| Formula | Space group | Functional | ΔH_mix relative to AlBiO4 (Cmmm) and AlSbO4 (Cmmm) [meV atom⁻¹] |
|---|---|---|---|
| BiAl2SbO8 | Immm | RPA@r2SCAN | 2.601 |